First-principles data

compound  case  method  remark  result
Al self-interstitial diffusion along the Σ3 (111)[1-10] symmetric tilt GB in CsCl-type RuAl  -  RPBE  not checked against measurements; the defect's lowest form includes an antisite, and might come apart; a path might leave an antisite behind  migration barrier in the easiest direction minus the bulk's 1.23 eV; migration barrier in the easiest direction minus the bulk's, plus the segregation energy -2.55 eV
diffusion of the Al interstitial or interstitialcy along the Σ19 (331)[1-10] symmetric tilt grain boundary in diamond-cubic Si  charge +1  hybrid DFT (HSE06)  not checked against measurements; no finite-size charge correction; not relaxed in its magnetic state  migration barrier in the easiest direction minus the bulk's -0.51 eV
diffusion of the Al self-interstitial along the coincidence interface of RuAl(110) with Ta-terminated WC-type TaN(0001)  lattices matched 6:10 by surface cells, in-plane rotation 24.7°, TaN lattice strained to fit by 1.6% and -0.5%  DFT (PBEsol)  the same calculation in r2SCAN missed its lab check; an idealized interface; the defect's lowest form includes an antisite, and might come apart; a path might leave an antisite behind  migration barrier in the easiest direction minus the bulk's 0.94 eV; migration barrier in the easiest direction minus the bulk's, plus the segregation energy -0.76 eV
diffusion of the Ni self-interstitial along the coincidence interface of NiAl(110) with Ru(0001)  surface cell ratio 8:15, misorientation 30°, Ru strain ε1 = -0.2%, ε2 = -2.2%  DFT (r2SCAN)  this method missed its lab check; an idealized interface; a path might leave an antisite behind; may depend on the cell's width  migration barrier in the easiest direction minus the bulk's 0.91 eV; migration barrier in the easiest direction minus the bulk's, plus the segregation energy -1.12 eV